Calculated properties

When the recoil ejection of O from the surface of chlorinated rutile TiO2(110), with 2.6 terminal Cl and 2.6 bridging Cl per nm² (T = 0 K, cell area A = 1.15 nm², E_recoil = 8.582 eV, outward and ⊥ surface, O bound to 2 substrate Ti atoms, height −1.26 Å relative to the topmost atom, single trajectory) is calculated with r2SCAN molecular dynamics, the height of the O atom above its initial position at 5.53 fs is 0.53 Å, the height of the O atom above its initial position at 12.59 fs is 1.06 Å, the height of the O atom above its initial position at 22.21 fs is 1.58 Å, the height of the O atom above its initial position at 33.07 fs is 2.02 Å and the height of the O atom above its initial position at 50.27 fs is 2.53 Å.

We ran r2SCAN molecular dynamics on the recoil ejection of O from the surface of hydroxylated monoclinic HfO2(-111), with 2.3 terminal OH and 2.3 bridging OH per nm² (kick along the outward normal to the O atom, which has 3 O-Hf bonds to the surface and lies 1.75 Å below the highest atom, 1.31 nm² cell at 0 K, one trajectory after a recoil of 10.97 eV) and found that its height of the O atom above its initial position at 54.88 fs is 3.54 Å and its height of the O atom above its initial position at 66.88 fs is 4.01 Å.

When the recoil ejection of O from the surface of (10-10) surface of β-phase Si3N4, originally clean, then O-substituted (2 N replaced by 3 O, 0.8 per nm²) (outermost O atom with 2 O-Si bonds to the surface, 9.445 eV recoil along the outward surface normal, 1.32 nm² cell, 0 K, single trajectory) is calculated with r2SCAN molecular dynamics, the height of the O atom above its initial position at 5.27 fs is 0.53 Å, the height of the O atom above its initial position at 11.93 fs is 1.06 Å, the height of the O atom above its initial position at 21.81 fs is 1.58 Å, the height of the O atom above its initial position at 33.72 fs is 2.01 Å, the height of the O atom above its initial position at 53.19 fs is 2.53 Å and the height of the O atom above its initial position at 75.65 fs is 3.01 Å.